Calculated properties

ZrNb<sub>3</sub>Si<sub>2</sub>Ge<sub>2</sub> [Pmm2] (under 12 GPa) was studied in DFT-PBE, where its average volume per atom equals 15.8 Å³/atom.

Within DFT-PBE, ordered Mg<sub>0.5</sub>Cd<sub>0.5</sub>Te [R3m] (biaxial ε<sub>∥</sub> = -1%, (0001) plane) is found to have an electron band mass of 0.12 m0.

ordered CdSe<sub>0.5</sub>S<sub>0.5</sub> [Pmn2<sub>1</sub>] (biaxial ε<sub>∥</sub> = +1.5%, (001) plane) was studied in HSE06@PBE, where its calculated lowest direct bandgap equals 1.461 eV.

Within DFT-PBE, CdZn<sub>2</sub>Te<sub>3</sub> [I-4m2] (+4.5% [001]/[110] shear strain) is found to have a strain energy per atom of 4.887 meV/atom and a shearing stress of 1.100 GPa.

Bi<sub>4</sub>P<sub>3</sub>Cl<sub>3</sub> [C2/m] (biaxial ε<sub>∥</sub> = -2.25%, (001) plane) was studied in PBE+D3(BJ), where its calculated energy gap equals 0.00 eV.

AuS [Fm-3m] was studied in DFT-PBE, where its bulk modulus K equals 99 GPa.

RbBiZr<sub>2</sub>O<sub>6</sub> [P4/mmm] was studied in MACE-MPA-0+D3(BJ) (machine-learned potential) (remark: without LO-TO splitting), where its ω<sub>max</sub>(Γ) equals 787 cm^-1.

Within DFT-PBE, Cd<sub>5</sub>Ga<sub>3</sub> [R-3m] (remark: doubtful) is found to have an electronic density of states at the Fermi level N(E<sub>F</sub>) of 0.286 states/eV per atom.